Calculated properties

Q: What does Boltzmann equation in r2SCAN, with Cu's mass set to 10.8 give for delafossite copper aluminum dioxide in R-3m (temperature: 300, mass of: Cu, mass: 10.8)?
A: The off-diagonal share of the phonon thermal conductivity at room temperature from r2SCAN Boltzmann transport with one atomic species assigned a different mass is 0.29 %, the 4-phonon to total scattering rate ratio τ_4ph⁻¹/τ_tot⁻¹ for heat-carrying modes with one element's mass rescaled (phonon BTE, r2SCAN, 300 K) is 10.6 %, the phonon mean free path at 50% cumulative lattice thermal conductivity at room temperature (BTE, r2SCAN, one element's mass changed) is 91.2 nm, the κph,a (300 K, r2SCAN BTE, modified mass for one atomic species) is 57.77 W m⁻¹ K⁻¹, the b-direction κph at room temperature from the Peierls–Boltzmann equation at the r²SCAN level, with one element assigned a different atomic mass is 57.77 W m⁻¹ K⁻¹ and the lattice thermal conductivity along the c axis at room temperature (BTE, r2SCAN, one element's mass modified) is 71.80 W m⁻¹ K⁻¹.

Task: estimate the HSE06 result for Cs4B6Bi5Sb6 in R3.
Answer: atomic volume 36.9 Å3/atom

Task: estimate the r²SCAN result for Bi12O20C (10-11) in R3.
Answer: surface energy per unit area 0.55 J/m2

Task: estimate the HSE06 result for LiBe2InTe4 in I-4.
Answer: calculated VBM–CBM gap 2.04 eV

Task: estimate the Boltzmann equation in r2SCAN+U result for V3Si2O8 in Pc.
Answer: coherence fraction κC/κL at room temperature (r2SCAN+U, BTE) 3.23 % and mode-averaged phonon linewidth normalized by frequency at room temperature in r2SCAN with a Hubbard U correction 1.0 %

Task: estimate the r²SCAN result for Hf2BeB3 (hafnium beryllium boride) in Fmmm.
Answer: formation enthalpy -0.88 eV per atom

Q: What does GGA-PBEsol give for intermetallic NbRu3RhGa3 (11-20) in R-3m?
A: The surface energy per unit area is 2.08 J/m2.

Q: What does HSE06 with spin-orbit coupling give for AlZnSbSe in Pmn2_1 (donors: 5, acceptors: 5, bias: 0.3)?
A: The calculated offset of the lowest direct gap above the band gap is 0.00 eV and the conduction-band density of states mass md* on the n-type side is 0.17 m_0.

Task: estimate the r2SCAN, from the optical spectrum result for In4Zn12MgLi12Ge16 in I-43m.
Answer: plasma frequency of the Drude term 4.49 eV

Q: What does Boltzmann equation in r2SCAN give for MnGe2O5 in Pnma (temperature: 300)?
A: The mode-averaged phonon linewidth normalized by frequency at room temperature with the r2SCAN meta-GGA is 2.4 % and the wave-like tunneling fraction of the lattice thermal conductivity at room temperature from the Boltzmann transport equation with r2SCAN is 8.85 %.

Q: What does r²SCAN give for the (10-1) surface of Ca3AgSn3 in C2/m?
A: The surface energy per unit area is 0.67 J/m2.

Task: estimate the r2SCAN+U result for tricopper diborate in P6/m (remark: the magnetic order is undecided).
Answer: maximum local moment m_max 0.71 μB, saturation magnetisation μ_0M_s 0.06 T and energetic preference for ferromagnetism over the lowest-lying alternative ordering -8 meV per magnetic atom

Task: estimate the r²SCAN result for Ge4SiO4TeSe5 in P-4.
Answer: total (electronic + ionic) dielectric constant 4.4

Experiment gives HgBr2 (Cmc21) a formation enthalpy of -40.5 kcal/mol (298 K).
Q: What does r2SCAN+rVV10 give for mercury dibromide in Pa-3?
A: The formation enthalpy is -0.45 eV per atom.

Q: What does r2SCAN, from the optical spectrum give for Rb3C6F2 in R-3m?
A: The plasma frequency of the Drude term is 3.47 eV.

Q: What does r2SCAN+rVV10 give for MgBe2Te3 in Cc?
A: The modulus of rigidity is 27 GPa and the modulus of elasticity is 69 GPa.